Relaxed structures from a DFT study of these cases:
- bulk polar (Pca21) HfO2; stress-free
- bulk fluorite-type NiSi2; stress-free
- a shorted capacitor of polar (Pca21) HfO2 (001) between NiSi2(110) electrodes; 8 cation planes thick, fluorite-type NiSi2 strained to fit the film, abrupt single-domain model

They can include metastable forms, forms that only their symmetry keeps from distorting, and reference structures, such as a clean host or a free molecule. Many lattices were held, and may come from another functional. Learned potentials proposed many of the starting structures, and made any amorphous part.

A periodic stack of film and electrode (48 Hf, 20 Ni, 96 O and 40 Si atoms), relaxed in r2SCAN+rVV10 with its third lattice vector free:
204
Lattice="5.2214 0 0 0 15.0354 0 -1.7208 -0.8535 30.4311" pbc="T T T"
Hf 2.487 2.583 0.012
Hf 2.397 7.638 0.032
Hf 5.075 9.951 0.033
Hf 5.028 4.958 0.098
Hf 2.527 12.653 0.076
Hf 5.008 14.957 0.171
O 0.745 1.649 0.64
O 3.312 0.903 0.719
O 3.362 5.98 0.691
O 3.395 10.99 0.713
O 0.756 6.587 0.777
O 0.829 11.621 0.827
O 1.412 4.003 1.094
O 3.97 8.554 1.249
O 1.38 9.028 1.228
O 1.394 14.035 1.182
O 4.007 3.541 1.262
O 3.929 13.607 1.397
Hf 0.186 2.596 2.539
Hf 2.782 4.964 2.531
Hf 0.168 7.621 2.555
Hf 2.79 9.95 2.555
Hf 0.205 12.58 2.581
Hf 2.775 14.95 2.623
O 4.571 0.874 3.148
O 1.952 1.676 3.162
O 4.535 5.899 3.173
O 1.942 6.669 3.196
O 4.551 10.901 3.212
O 1.971 11.669 3.247
O 1.237 4.011 3.716
O 3.851 3.565 3.763
O 3.847 8.576 3.787
O 1.242 9.008 3.769
O 3.859 13.589 3.842
O 1.241 14.014 3.769
Hf -0.166 -0.08 5.085
Hf 2.441 2.63 5.059
Hf -0.179 4.941 5.061
Hf 2.436 7.621 5.079
Hf -0.167 9.935 5.088
Hf 2.456 12.625 5.105
O 3.273 0.878 5.641
O 0.663 1.68 5.644
O 3.275 5.882 5.662
O 0.655 6.685 5.658
O 3.293 10.899 5.71
O 0.663 11.685 5.69
O 3.973 3.554 6.291
O 1.366 4.011 6.279
O 3.98 8.559 6.315
O 1.368 9.011 6.303
O 3.985 13.59 6.324
O 1.371 14.027 6.297
Hf 2.79 -0.059 7.574
Hf 0.183 2.637 7.574
Hf 2.797 4.943 7.59
Hf 0.186 7.611 7.596
Hf 2.796 9.929 7.592
Hf 0.178 12.632 7.584
O 4.578 0.873 8.142
O 1.963 1.688 8.142
O 4.589 5.856 8.132
O 1.985 6.709 8.128
O 4.566 10.896 8.197
O 1.966 11.693 8.171
O 3.88 3.544 8.813
O 1.258 4.013 8.815
O 3.87 8.559 8.837
O 1.27 9.017 8.823
O 3.87 13.587 8.81
O 1.256 14.027 8.806
Hf -0.168 -0.049 10.064
Hf 2.433 2.642 10.085
Hf -0.186 4.939 10.116
Hf 2.433 7.602 10.114
Hf -0.164 9.916 10.087
Hf 2.451 12.65 10.056
O 3.206 5.804 10.533
O 0.596 6.756 10.538
O 3.244 0.847 10.616
O 0.641 1.699 10.618
O 0.667 11.697 10.649
O 3.286 10.911 10.698
O 3.933 3.513 11.332
O 1.347 4.011 11.335
O 1.338 9.041 11.343
O 3.965 13.584 11.31
O 1.374 14.022 11.314
O 3.977 8.561 11.35
Hf 2.803 -0.018 12.549
Hf 0.173 12.633 12.495
Hf 0.185 2.636 12.582
Hf 2.802 4.945 12.603
Hf 0.204 7.544 12.587
Hf 2.808 9.93 12.552
O -0.505 5.683 12.777
O 2.107 6.847 12.802
O -0.583 0.792 13.011
O 2.02 1.752 13.012
O -0.589 10.864 13.153
O 1.959 11.712 13.177
O 3.917 3.472 13.85
O 1.285 4.011 13.847
O 3.932 13.534 13.838
O 1.223 14.027 13.819
O 3.874 8.543 13.859
O 1.373 9.078 13.869
O 3.077 5.639 14.845
O 0.447 6.892 14.859
Hf 2.41 12.759 14.935
Hf -0.212 0.029 15.012
Hf 2.413 2.612 15.041
Hf -0.214 4.962 14.996
Hf 2.389 7.483 15.008
Hf -0.168 9.812 14.979
O 3.043 0.613 15.181
O 0.484 1.885 15.204
O 3.406 10.991 15.431
O 0.937 11.451 15.935
O 3.876 3.514 16.405
O 1.26 4.086 16.397
O 1.154 8.944 16.414
O 1.274 13.967 16.38
O 3.835 8.653 16.468
O 3.783 13.395 16.464
O -0.707 5.829 16.991
O 1.951 6.697 17.041
Hf 2.546 10.237 17.015
O -0.507 0.634 17.14
O 2.107 1.882 17.215
Hf 2.79 0.07 17.334
Hf 0.196 2.497 17.37
Hf 2.767 4.941 17.494
Hf 0.139 7.501 17.506
Hf 0.12 12.671 17.507
O 4.156 11.017 18.11
O 1.725 11.557 18.346
Si -0.992 11.162 19.823
Si 1.421 -0.027 19.876
Si 3.985 0.004 19.944
Si 1.487 3.704 19.873
Si 4.003 3.722 19.882
Ni 0.171 5.603 19.943
Si 1.596 7.41 19.971
Si 3.997 7.461 19.969
Si 1.379 11.219 19.962
Ni 0.116 1.868 20.078
Ni 0.246 9.229 20.063
Ni 0.079 13.175 20.097
Ni 2.818 11.19 21.672
Si -1.104 5.534 21.824
Si 1.417 5.578 21.846
Ni 2.717 -0.028 21.927
Si -1.165 1.818 21.909
Si 1.398 1.84 21.91
Ni 2.736 3.704 21.928
Si -1.083 9.262 21.853
Si 1.494 9.284 21.895
Si -1.186 13.144 21.902
Si 1.444 13.125 21.854
Ni 2.802 7.405 22.021
Si 1.473 11.218 23.646
Si -1.151 11.213 23.693
Si -1.209 -0.064 23.843
Si 1.419 -0.048 23.807
Ni 0.141 5.549 23.802
Ni 0.2 9.307 23.785
Ni 0.144 13.095 23.798
Ni 0.109 1.826 23.884
Si -1.195 3.698 23.864
Si 1.474 3.667 23.888
Si -1.141 7.45 23.908
Si 1.5 7.409 23.887
Ni 2.731 11.241 25.499
Si -1.163 9.394 25.622
Ni 2.663 -0.097 25.71
Si 1.51 5.561 25.691
Si 1.448 9.375 25.741
Si -1.199 1.766 25.809
Si 1.408 1.809 25.842
Si -1.072 5.526 25.828
Si -1.189 13.066 25.752
Si 1.337 13.09 25.801
Ni 2.787 3.673 25.859
Ni 2.798 7.46 25.873
Ni 0.059 9.421 27.44
Si 1.352 11.254 27.405
Si -1.209 -0.09 27.578
Ni 0.065 1.728 27.643
Ni 0.365 5.571 27.586
Si -0.959 7.402 27.646
Si 1.308 -0.119 27.736
Si 1.455 7.547 27.685
Ni -0.017 13.058 27.719
Si 1.437 3.59 27.773
Si -0.996 3.754 27.833
Si 3.509 11.683 28.286
O 2.744 -0.036 28.749
O -1.252 10.152 28.774
O 1.696 8.184 29.216
O 1.921 3.092 29.297
O -1.068 7.528 29.307
O 2.695 12.391 29.567
